ZrGeTe (P4/nmm), r2SCAN structure by r²SCAN + SOC + Boltzmann transport with a constant mean free path (remark: the same calculation in r2SCAN missed its lab check; so anisotropic that a polycrystal's value can lie far from the mean) -> low-field ordinary Hall constant at 295 K for a field applied along the a direction (positive if hole-like) -21.6 ×10⁻¹⁰ m³/C, low-field ordinary Hall coefficient R<sub>H</sub> at 295 K for B ∥ c 1.81 ×10⁻¹⁰ m³/C, ordinary Hall effect (OHE) coefficient averaged over orientations at 295 K (weak field, negative for electrons) -13.8 ×10⁻¹⁰ m³/C
PdBa (No. 63), r2SCAN structure, axes a < c < b by PBEsol + Boltzmann transport with a constant relaxation time (remark: the same calculation in r2SCAN missed its lab check on Hall coefficients for a constant mean free path; the mean Hall coefficient's sign depends on the scattering that is assumed; so anisotropic that a polycrystal's value can lie far from the mean) -> low-field ordinary Hall constant at 295 K for a field applied along the a direction (positive if hole-like) 20.5 ×10⁻¹⁰ m³/C, 295 K ordinary Hall coeff. (low field, B along b, − for electrons, + for holes) 13.2 ×10⁻¹⁰ m³/C, low-field ordinary Hall coefficient R<sub>H</sub> at 295 K for B ∥ c -75.0 ×10⁻¹⁰ m³/C, ordinary Hall effect (OHE) coefficient averaged over orientations at 295 K (weak field, negative for electrons) -13.8 ×10⁻¹⁰ m³/C
SnCu<sub>2</sub>Te<sub>3</sub> (No. 44), r2SCAN structure, axes a < c < b by r²SCAN + Boltzmann transport with a constant mean free path (remark: this method missed its lab check; without dispersion, so weakly bound layers or chains may lie too far apart; its Fermi surface is small, so slight doping could change this greatly; it has a gap, or nearly one, in some functional, so may be no metal; a component's sign depends on the scattering that is assumed; the bands' parts of the mean Hall coefficient nearly cancel, so unequal scattering could change even its sign; so anisotropic that a polycrystal's value can lie far from the mean) -> low-field ordinary Hall constant at 295 K for a field applied along the a direction (positive if hole-like) -72.9 ×10⁻¹⁰ m³/C, 295 K ordinary Hall coeff. (low field, B along b, − for electrons, + for holes) 102 ×10⁻¹⁰ m³/C, low-field ordinary Hall coefficient R<sub>H</sub> at 295 K for B ∥ c -134 ×10⁻¹⁰ m³/C, ordinary Hall effect (OHE) coefficient averaged over orientations at 295 K (weak field, negative for electrons) -35.1 ×10⁻¹⁰ m³/C
WAlB (Cmcm), r2SCAN structure, axes c < a < b by LAK + Boltzmann transport with a constant mean free path (remark: the same calculation in r2SCAN missed its lab check; a component's sign depends on the scattering that is assumed; so anisotropic that a polycrystal's value can lie far from the mean) -> low-field ordinary Hall constant at 295 K for a field applied along the a direction (positive if hole-like) -12.7 ×10⁻¹⁰ m³/C, 295 K ordinary Hall coeff. (low field, B along b, − for electrons, + for holes) -6.92 ×10⁻¹⁰ m³/C, low-field ordinary Hall coefficient R<sub>H</sub> at 295 K for B ∥ c -9.08 ×10⁻¹⁰ m³/C, ordinary Hall effect (OHE) coefficient averaged over orientations at 295 K (weak field, negative for electrons) -9.56 ×10⁻¹⁰ m³/C
buckhornite (AuBiPb<sub>2</sub>Te<sub>2</sub>S<sub>3</sub>), r2SCAN structure, axes a < c < b by PBEsol + Boltzmann transport with a constant relaxation time (remark: the same calculation in r2SCAN missed its lab check on Hall coefficients for a constant mean free path; without dispersion, so weakly bound layers or chains may lie too far apart; so anisotropic that a polycrystal's value can lie far from the mean; numerically unsure, as it hardly conducts in one direction) -> low-field ordinary Hall constant at 295 K for a field applied along the a direction (positive if hole-like) 5.00 ×10⁻¹⁰ m³/C, 295 K ordinary Hall coeff. (low field, B along b, − for electrons, + for holes) -4.52 ×10⁻¹⁰ m³/C, low-field ordinary Hall coefficient R<sub>H</sub> at 295 K for B ∥ c -32.6 ×10⁻¹⁰ m³/C, ordinary Hall effect (OHE) coefficient averaged over orientations at 295 K (weak field, negative for electrons) -10.7 ×10⁻¹⁰ m³/C
Nb<sub>2</sub>Se<sub>3</sub> (No. 11), r2SCAN structure, axes b < a < c by HSE06 + Boltzmann transport with a constant mean free path (remark: the same calculation in r2SCAN missed its lab check; a component's sign depends on the scattering that is assumed; so anisotropic that a polycrystal's value can lie far from the mean) -> ordinary Hall effect (OHE) coefficient averaged over orientations at 295 K (weak field, negative for electrons) 1.59 ×10⁻¹⁰ m³/C
PbCuY (No. 186), r2SCAN structure by HSE06 + Boltzmann transport with a constant relaxation time (remark: the same calculation in r2SCAN missed its lab check on Hall coefficients for a constant mean free path; the mean Hall coefficient's sign depends on the scattering that is assumed; so anisotropic that a polycrystal's value can lie far from the mean) -> low-field ordinary Hall constant at 295 K for a field applied along the a direction (positive if hole-like) 38.8 ×10⁻¹⁰ m³/C, low-field ordinary Hall coefficient R<sub>H</sub> at 295 K for B ∥ c 61.1 ×10⁻¹⁰ m³/C, ordinary Hall effect (OHE) coefficient averaged over orientations at 295 K (weak field, negative for electrons) 46.2 ×10⁻¹⁰ m³/C
CuLaGe<sub>2</sub> (No. 63), r2SCAN structure, axes c < a < b by PBEsol + Boltzmann transport with a constant relaxation time (remark: the same calculation in r2SCAN missed its lab check on Hall coefficients for a constant mean free path; the mean Hall coefficient's sign depends on the scattering that is assumed; so anisotropic that a polycrystal's value can lie far from the mean) -> low-field ordinary Hall constant at 295 K for a field applied along the a direction (positive if hole-like) 5.28 ×10⁻¹⁰ m³/C, 295 K ordinary Hall coeff. (low field, B along b, − for electrons, + for holes) 1.14 ×10⁻¹⁰ m³/C, low-field ordinary Hall coefficient R<sub>H</sub> at 295 K for B ∥ c -1.67 ×10⁻¹⁰ m³/C, ordinary Hall effect (OHE) coefficient averaged over orientations at 295 K (weak field, negative for electrons) 1.58 ×10⁻¹⁰ m³/C
Ni<sub>5</sub>SrP<sub>3</sub> (No. 63), r2SCAN structure, axes a < c < b by LAK + Boltzmann transport with a constant mean free path (remark: the same calculation in r2SCAN missed its lab check; a component's sign depends on the scattering that is assumed) -> low-field ordinary Hall constant at 295 K for a field applied along the a direction (positive if hole-like) 1.47 ×10⁻¹⁰ m³/C, 295 K ordinary Hall coeff. (low field, B along b, − for electrons, + for holes) -0.866 ×10⁻¹⁰ m³/C, low-field ordinary Hall coefficient R<sub>H</sub> at 295 K for B ∥ c 3.50 ×10⁻¹⁰ m³/C, ordinary Hall effect (OHE) coefficient averaged over orientations at 295 K (weak field, negative for electrons) 1.37 ×10⁻¹⁰ m³/C
NiTaB (No. 63), r2SCAN structure, axes c < a < b by PBEsol + Boltzmann transport with a constant mean free path (remark: the same calculation in r2SCAN missed its lab check; a component's sign depends on the scattering that is assumed; so anisotropic that a polycrystal's value can lie far from the mean) -> low-field ordinary Hall constant at 295 K for a field applied along the a direction (positive if hole-like) 1.46 ×10⁻¹⁰ m³/C, 295 K ordinary Hall coeff. (low field, B along b, − for electrons, + for holes) 3.58 ×10⁻¹⁰ m³/C, low-field ordinary Hall coefficient R<sub>H</sub> at 295 K for B ∥ c -2.20 ×10⁻¹⁰ m³/C, ordinary Hall effect (OHE) coefficient averaged over orientations at 295 K (weak field, negative for electrons) 0.947 ×10⁻¹⁰ m³/C
Pt<sub>3</sub>Sb (No. 139), r2SCAN structure by r²SCAN + SOC + Boltzmann transport with a constant relaxation time (remark: the same calculation in r2SCAN missed its lab check on Hall coefficients for a constant mean free path; so anisotropic that a polycrystal's value can lie far from the mean) -> low-field ordinary Hall constant at 295 K for a field applied along the a direction (positive if hole-like) 5.34 ×10⁻¹⁰ m³/C, low-field ordinary Hall coefficient R<sub>H</sub> at 295 K for B ∥ c 15.4 ×10⁻¹⁰ m³/C, ordinary Hall effect (OHE) coefficient averaged over orientations at 295 K (weak field, negative for electrons) 8.70 ×10⁻¹⁰ m³/C
Ti<sub>3</sub>B<sub>4</sub> (No. 71), r2SCAN structure, axes a < b < c by HSE06 + Boltzmann transport with a constant mean free path (remark: the same calculation in r2SCAN missed its lab check; so anisotropic that a polycrystal's value can lie far from the mean) -> low-field ordinary Hall constant at 295 K for a field applied along the a direction (positive if hole-like) 5.32 ×10⁻¹⁰ m³/C, 295 K ordinary Hall coeff. (low field, B along b, − for electrons, + for holes) 1.10 ×10⁻¹⁰ m³/C, low-field ordinary Hall coefficient R<sub>H</sub> at 295 K for B ∥ c -0.402 ×10⁻¹⁰ m³/C, ordinary Hall effect (OHE) coefficient averaged over orientations at 295 K (weak field, negative for electrons) 2.00 ×10⁻¹⁰ m³/C
shandite-type Ni3Sn2S2 (R-3m), r2SCAN structure by r²SCAN + SOC + Boltzmann transport with a constant mean free path (remark: the same calculation in r2SCAN missed its lab check) -> low-field ordinary Hall constant at 295 K for a field applied along the a direction (positive if hole-like) -1.21 ×10⁻¹⁰ m³/C, low-field ordinary Hall coefficient R<sub>H</sub> at 295 K for B ∥ c -3.44 ×10⁻¹⁰ m³/C, ordinary Hall effect (OHE) coefficient averaged over orientations at 295 K (weak field, negative for electrons) -1.96 ×10⁻¹⁰ m³/C
Ni<sub>12</sub>Lu<sub>2</sub>P<sub>7</sub> (No. 174), r2SCAN structure by r²SCAN + SOC + Boltzmann transport with a constant relaxation time (remark: the same calculation in r2SCAN missed its lab check on Hall coefficients for a constant mean free path; a component's sign depends on the scattering that is assumed; so anisotropic that a polycrystal's value can lie far from the mean) -> low-field ordinary Hall constant at 295 K for a field applied along the a direction (positive if hole-like) 0.280 ×10⁻¹⁰ m³/C, low-field ordinary Hall coefficient R<sub>H</sub> at 295 K for B ∥ c 6.91 ×10⁻¹⁰ m³/C, ordinary Hall effect (OHE) coefficient averaged over orientations at 295 K (weak field, negative for electrons) 2.49 ×10⁻¹⁰ m³/C
Bi<sub>2</sub>LaLi (No. 129), r2SCAN structure by r²SCAN + SOC + Boltzmann transport with a constant mean free path (remark: the same calculation in r2SCAN missed its lab check; without dispersion, so weakly bound layers or chains may lie too far apart; so anisotropic that a polycrystal's value can lie far from the mean) -> low-field ordinary Hall constant at 295 K for a field applied along the a direction (positive if hole-like) -114 ×10⁻¹⁰ m³/C, low-field ordinary Hall coefficient R<sub>H</sub> at 295 K for B ∥ c -8.47 ×10⁻¹⁰ m³/C, ordinary Hall effect (OHE) coefficient averaged over orientations at 295 K (weak field, negative for electrons) -78.6 ×10⁻¹⁰ m³/C
CdTi<sub>2</sub> (No. 139), r2SCAN structure by r²SCAN + SOC + Boltzmann transport with a constant relaxation time (remark: the same calculation in r2SCAN missed its lab check on Hall coefficients for a constant mean free path; a component's sign depends on the scattering that is assumed) -> low-field ordinary Hall constant at 295 K for a field applied along the a direction (positive if hole-like) 8.76 ×10⁻¹⁰ m³/C, low-field ordinary Hall coefficient R<sub>H</sub> at 295 K for B ∥ c 1.79 ×10⁻¹⁰ m³/C, ordinary Hall effect (OHE) coefficient averaged over orientations at 295 K (weak field, negative for electrons) 6.44 ×10⁻¹⁰ m³/C